Simulation summary

An O atom (neighbours Ga at 1.80 Å (which has 4 O), Ga at 1.94 Å (5 O), Zn at 1.99 Å (3 O); 3.05 Å from the defect) at interstitial H (charge -1; as H on metal; nearest metals Zn at 1.7 Å, Zn at 1.8 Å, Zn at 3.5 Å, Ga at 3.6 Å and In at 3.7 Å) in a-InGaZnO₄ at a low density of 5.24 g/cm³ was studied in HSE06 ΔSCF on r²SCAN geometries (remark: not checked against measurements; a learned potential made the glass; usually not the lowest form at this charge; includes a lasting rearrangement of the glass; without the cell's charged background, about 0.2 eV higher per unit of positive charge), where its core-level O 1s binding-energy shift (relative to its element's mean in the defect-free film) equals -0.29 eV.